Computed values

Calculations on wurtzite-type Ga₀.₇₅Sc₀.₂₅N with gadolinium substituted on 8.33% of the cation sites (stress-free, one quasi-random Ga32Sc12Gd4N48 cell, single domain) with HSE06 (remark: the same calculation in r2SCAN+rVV10 missed its lab check) yield a piezoelectric charge coefficient (d33) of 12.9 pm/V, a piezoelectric charge coefficient (d31) of -5.0 pm/V, a piezoelectric charge coefficient (d15) of -3.5 pm/V and a d33,f of a substrate-clamped film along the c axis of 7.82 pm/V. Calculations on polar o-phase HfO₂ (Pca2_1) doped with Sc on 6.25% of cation sites, with 1.56% of the O sites vacant for charge compensation and a further 3.12% vacant uncompensated (stress-free, one quasi-random Hf30Sc2O61 cell, single domain, axis 1 the long one and 3 along the polarization as counted from fluorite) with LDA (remark: not checked against measurements) yield a piezoelectric charge coefficient (d33) of -3.4 pm/V, a piezoelectric charge coefficient (d31) of -0.8 pm/V, a piezoelectric charge coefficient (d32) of -1.7 pm/V, a piezoelectric charge coefficient (d15) of -1.4 pm/V, a piezoelectric charge coefficient (d24) of 7.6 pm/V and a d33,f of a substrate-clamped film along the c axis of -4.32 pm/V. With HSE06, we obtain for wurtzite GaN (stress-free, single domain) (remark: not checked against measurements) a piezoelectric charge coefficient (d33) of 2.6 pm/V, a piezoelectric charge coefficient (d31) of -1.3 pm/V, a piezoelectric charge coefficient (d15) of -2.9 pm/V and a d33,f of a substrate-clamped film along the c axis of 1.92 pm/V. Calculations on Ga-La co-doped wurtzite AlN with 16.7% Ga and 16.7% La on the cation sites (stress-free, one quasi-random Al32Ga8La8N48 cell, single domain) with r²SCAN (remark: the same calculation in r2SCAN+rVV10 missed its lab check) yield a piezoelectric charge coefficient (d33) of 5.3 pm/V, a piezoelectric charge coefficient (d31) of -2.6 pm/V, a piezoelectric charge coefficient (d15) of -6.4 pm/V and a d33,f of a substrate-clamped film along the c axis of 3.64 pm/V. With HSE06, we obtain for wurtzite AlN with Sc on 27.1% of the cation sites (stress-free, one quasi-random Al35Sc13N48 cell, single domain) a piezoelectric charge coefficient (d33) of 15.8 pm/V, a piezoelectric charge coefficient (d31) of -5.8 pm/V, a piezoelectric charge coefficient (d15) of -2.4 pm/V and a d33,f of a substrate-clamped film along the c axis of 9.41 pm/V. With r2SCAN+rVV10, we obtain for B-Gd co-doped wurtzite AlN with 16.7% B and 16.7% Gd on the cation sites (stress-free, one quasi-random Al32B8Gd8N48 cell, single domain) (remark: this method missed its lab check) a piezoelectric charge coefficient (d33) of 8.9 pm/V, a piezoelectric charge coefficient (d31) of -4.0 pm/V, a piezoelectric charge coefficient (d15) of -4.3 pm/V and a d33,f of a substrate-clamped film along the c axis of 5.65 pm/V. With r2SCAN+rVV10, we obtain for the polar Pca2₁ phase of Hf₀.₅Zr₀.₅O₂ with 12.5 cat.% Sc and compensating vacancies on 3.12% of O sites (stress-free, one quasi-random Hf14Zr14Sc4O62 cell, single domain, axis 1 the long one and 3 along the polarization as counted from fluorite) (remark: not checked against measurements; functionals disagree widely) a piezoelectric charge coefficient (d33) of 0.6 pm/V and a d33,f of a substrate-clamped film along the c axis of 0.17 pm/V. With r2SCAN+rVV10, we obtain for Ca-Zr co-doped wurtzite Al₀.₇₅Sc₀.₂₅N with 4.17% Ca and 4.17% Zr on the cation sites (stress-free, one quasi-random Al32Sc12Zr2Ca2N48 cell, single domain) (remark: this method missed its lab check) a piezoelectric charge coefficient (d33) of 18.0 pm/V, a piezoelectric charge coefficient (d31) of -6.8 pm/V, a piezoelectric charge coefficient (d15) of -3.2 pm/V and a d33,f of a substrate-clamped film along the c axis of 10.19 pm/V. Calculations on polar orthorhombic (Pca21) Hf0.5Zr0.5O2 with Ge on 6.25% of the cation sites and uncompensated vacancies on 3.12% of the O sites (stress-free, one quasi-random Hf15Zr15Ge2O62 cell, single domain, axis 1 the long one and 3 along the polarization as counted from fluorite) with LDA (remark: not checked against measurements; functionals disagree widely) yield a piezoelectric charge coefficient (d33) of -5.6 pm/V and a d33,f of a substrate-clamped film along the c axis of -7.47 pm/V. With PBEsol, we obtain for Mg-Ta co-doped wurtzite GaN with 16.7% Mg and 8.33% Ta on the cation sites (stress-free, one quasi-random Ga36Mg8Ta4N48 cell, single domain) (remark: the same calculation in r2SCAN+rVV10 missed its lab check) a piezoelectric charge coefficient (d33) of 5.0 pm/V, a piezoelectric charge coefficient (d31) of -2.2 pm/V, a piezoelectric charge coefficient (d15) of -3.4 pm/V and a d33,f of a substrate-clamped film along the c axis of 3.55 pm/V. Calculations on Pca2_1 HfO₂:Si with 3.12% Si on the cation sublattice and 3.12% uncompensated O vacancies on the O sublattice (stress-free, one quasi-random Hf31SiO62 cell, single domain, axis 1 the long one and 3 along the polarization as counted from fluorite) with HSE06 (remark: not checked against measurements) yield a piezoelectric charge coefficient (d33) of -2.6 pm/V, a piezoelectric charge coefficient (d31) of -3.6 pm/V, a piezoelectric charge coefficient (d32) of -0.7 pm/V, a piezoelectric charge coefficient (d15) of -3.2 pm/V, a piezoelectric charge coefficient (d24) of 9.4 pm/V and a d33,f of a substrate-clamped film along the c axis of -3.73 pm/V. With r²SCAN, we obtain for wurtzite Al0.75Sc0.25N with Zn on 18.8% of the cation sites and compensating vacancies on 6.25% of the N sites (stress-free, one quasi-random Al27Sc12Zn9N45 cell, single domain) (remark: the same calculation in r2SCAN+rVV10 missed its lab check) a piezoelectric charge coefficient (d33) of 18.5 pm/V, a piezoelectric charge coefficient (d31) of -6.6 pm/V, a piezoelectric charge coefficient (d15) of -2.5 pm/V and a d33,f of a substrate-clamped film along the c axis of 10.98 pm/V.